First-principles data

A neutral Hf-on-Ti antisite in HfZrTi2O8 (space group C222) (36-atom cell, from the pure elements) was studied in PBEsol (remark: doubtful), where its ΔEf equals -1.2 eV.

Within PET-OMat-S+D3(BJ) (machine-learned potential), I(Hg)[0] in MgHgI4 (space group #11) (24-atom cell, μi = μi(pure element)) is found to have a ΔEf of 1.2 eV.

Within PBE, V(B)[0] (site 2 of 2) in MgScB4 (space group #47) (24-atom cell, μi = μi(pure element)) (remark: doubtful: it includes the strain energy of another functional's geometry) is found to have a ΔEf of 2.6 eV.

Within SevenNet-0+D3(BJ) (machine-learned potential), V(Se)[0] in SnSSe (space group #11) (+1.6% biaxial strain in the (100) plane (hexagonal {0001}), 24-atom supercell, referenced to the pure elements) is found to have a ΔEf of 0.9 eV.

V(Sc)[0] in ScInAl2O6 (space group #146) (40-atom cell, μi = μi(pure element)) was studied in MACE-MPA-0 (machine-learned potential), where its ΔEf equals 12.1 eV.

Within PBE, V(Sr)[0] in MgCu2-type SrAl2 (24-atom cell, Al-rich growth conditions) (remark: doubtful: it includes the strain energy of another functional's geometry) is found to have a ΔEf of 1.1 eV.

Within MACE-MPA-0 (machine-learned potential), V(As)[0] (site 4 of 4) in Al4PAs3 (space group #8) (32-atom cell, μi = μi(pure element)) is found to have a ΔEf of 3.4 eV.

V(O)[0] (site 3 of 4) in ZrSi3O8 (space group #143) (36-atom cell, μi = μi(pure element)) was studied in MACE-MPA-0 (machine-learned potential), where its ΔEf equals 5.6 eV.

V(Li)[0] (next to 1 Br and 5 Cl) in Li4Cl3Br (space group #65) (32-atom cell, μi = μi(pure element)) was studied in PET-OMat-S (machine-learned potential), where its ΔEf equals 3.4 eV.

A neutral Ti vacancy in Ti (space group Fm-3m) (27-atom cell, from the pure elements) was studied in PBEsol, where its ΔEf equals 2.0 eV. Experimentally, Ti (P63/mmc) has a vacancy formation energy of 1.27 eV.

V(Ti)[0] in TiNbRu2 (space group #225) (32-atom cell, μi = μi(pure element)) was studied in PBE, where its ΔEf equals 1.7 eV.

V(Mo)[0] (6-fold site) in Mo3B2 (space group #127) (30-atom cell, Mo-rich growth conditions) was studied in PET-OMAD-S (machine-learned potential), where its ΔEf equals 2.8 eV.

V(O)[0] (next to 2 Mg and 2 Sn) in MgSn3O4 (space group #25) (32-atom cell, μi = μi(pure element)) was studied in rev-vdW-DF2, where its ΔEf equals 5.0 eV.

A neutral S-on-Sb antisite (site 2 of 2) in a sheet of GeSb2S4 (28-atom cell, from the pure elements) was studied in MACE-MPA-0 (machine-learned potential) (remark: doubtful: it includes the strain energy of another functional's geometry), where its ΔEf equals 0.9 eV.

Within PET-OMAD-S (machine-learned potential), V(Pt)[0] (next to 6 Ga and 6 Pt) in Pt5Ga3 (space group #65) (32-atom cell, Ga-rich growth conditions) is found to have a ΔEf of 0.2 eV.

Ge(i)[0] in SiGe3O8 (space group #5) (24-atom cell, μi = μi(pure element)) was studied in PBE+D3(BJ), where its ΔEf equals 1.6 eV.

Within LDA, O(i)[0] in GeSi3O8 (space group #5) (24-atom cell, μi = μi(pure element)) (remark: doubtful: it includes the strain energy of another functional's geometry) is found to have a ΔEf of 1.2 eV.

V(Ga)[0] (site 1 of 2) in In2GaN3 (space group #156) (36-atom cell, μi = μi(pure element)) was studied in rSCAN (remark: doubtful: it includes the strain energy of another functional's geometry), where its ΔEf equals 6.7 eV.

Within PBE, V(Ga)[0] in a sheet of gallium(II) sulfide (36-atom cell, S-rich growth conditions) is found to have a ΔEf of 2.1 eV.

V(N)[0] (site 3 of 8) in Ge5SiN8 (space group #6) (28-atom cell, μi = μi(pure element)) was studied in LDA (remark: doubtful: it includes the strain energy of another functional's geometry), where its ΔEf equals 3.1 eV.

Sn(Ag)[0] in Heusler LiAg2Sn (32-atom cell, μi = μi(pure element)) was studied in PBEsol (remark: doubtful), where its ΔEf equals 0.9 eV.

In(i)[0] in InC (space group #225) (32-atom cell, In-rich growth conditions) was studied in PET-OMAD-S (machine-learned potential), where its ΔEf equals 3.6 eV.

V(Ge)[0] (next to 3 Ge and 1 Zn) in ZnGe2SiTe2 (space group #160) (24-atom cell, μi = μi(pure element)) was studied in LDA (remark: doubtful: it includes the strain energy of another functional's geometry), where its ΔEf equals 1.8 eV.

Within MACE-MPA-0 (machine-learned potential), V(Ti)[0] (site 3 of 3) in Ti5CP4 (space group #12) (30-atom cell, μi = μi(pure element)) is found to have a ΔEf of 4.6 eV.

Within PBE+D3(BJ), Mg(Ga)[0] in spinel magnesium gallate (28-atom cell, μi = μi(pure element)) (remark: doubtful: it includes the strain energy of another functional's geometry) is found to have a ΔEf of 0.6 eV.

Hg(i)[0] in Cd2HgS3 (space group #119) (30-atom supercell at +1% equibiaxial strain parallel to (001), pure elements as reservoirs) was studied in PET-OMat-S (machine-learned potential), where its ΔEf equals 2.2 eV.

Within PET-OMAD-S (machine-learned potential), Si(Cu)[0] in stannite-type Cu2HgSiTe4 (32-atom cell, μi = μi(pure element)) is found to have a ΔEf of 2.1 eV.

Within PET-OMAD-S (machine-learned potential), C(Ge)[0] in Si2CGe (space group #160) (28-atom cell, μi = μi(pure element)) is found to have a ΔEf of -0.8 eV.

A neutral Mg vacancy (site 2 of 2) in Mg2GeO4 (space group P-3m1) (28-atom cell, from the pure elements) was studied in PBE, where its ΔEf equals 9.9 eV.

Within r²SCAN+D3(BJ), Ca(Hf)[0] in CaMgHf2P4 (space group #123) (64-atom cell, μi = μi(pure element)) (remark: doubtful) is found to have a ΔEf of 0.8 eV.

Within SevenNet-0 (machine-learned potential), Al(As)[0] (next to 4 Al) in InAl2PAs2 (space group #44) (30-atom cell, μi = μi(pure element)) is found to have a ΔEf of 2.3 eV.

Zn(Mg)[0] in MgZn3S2Se2 (space group #156) (32-atom cell, μi = μi(pure element)) was studied in SCAN (remark: doubtful: it includes the strain energy of another functional's geometry), where its ΔEf equals 1.5 eV.